First-principles data

Cs₂BaCdHgS₄ in Cm was studied in r²SCAN, where its E_form equals -1.28 eV atom⁻¹.
Within PET-OMat-S (machine-learned potential), MnPd₄Al₅ in P4/mmm is found to have an E_form of -0.74 eV atom⁻¹.
NaAuSe₂ in P2₁/c was studied in r²SCAN+SOC (remark: doubtful: it includes the strain energy of another functional's geometry), where its E_form equals -0.62 eV atom⁻¹.
Within WC, La₂Pd₇PtAl₆ in Pm (remark: doubtful: it includes the strain energy of another functional's geometry) is found to have an E_form of -0.89 eV atom⁻¹.
Within PET-OMat-S (machine-learned potential), FeNi₇ in P6̄m2 is found to have an E_form of 0.01 eV atom⁻¹.
ordered Cd₀.₂₅Hg₀.₅Zn₀.₂₅S in P3m1 was studied in GAM (remark: doubtful: it includes the strain energy of another functional's geometry), where its E_form equals -0.24 eV atom⁻¹.
Within r²SCAN, Ti5Al11 in Pmm2 is found to have an E_form of -0.20 eV atom⁻¹.
Within PBEsol, LaY₃Te₄O₄ in C2 is found to have an E_form of -2.36 eV atom⁻¹.
Within LDA, Tl₂HgSiTe₄ in I4̄2m (remark: doubtful: it includes the strain energy of another functional's geometry) is found to have an E_form of -0.16 eV atom⁻¹.
Within PET-OMat-S (machine-learned potential), Zr6MoAg in C2/m is found to have an E_form of -0.01 eV atom⁻¹.
IrNi₄ in I4/m was studied in PET-OMat-S (machine-learned potential), where its E_form equals 0.00 eV atom⁻¹.
UBN in Cmcm was studied in r²SCAN, where its E_form equals -1.13 eV atom⁻¹.
Ni2AgSn4 in R-3m was studied in PBEsol, where its E_form equals -0.20 eV atom⁻¹.
Within PET-OMat-S (machine-learned potential), XA-type Mn₂CoGa is found to have an E_form of -0.15 eV atom⁻¹.
Within optPBE-vdW, Ti₂TaMoCo₁₂ in Fmm2 (remark: doubtful: it includes the strain energy of another functional's geometry) is found to have an E_form of -0.15 eV atom⁻¹.
Within WC, MgTi₂Mo in P4/mmm (remark: doubtful: it includes the strain energy of another functional's geometry) is found to have an E_form of -0.02 eV atom⁻¹.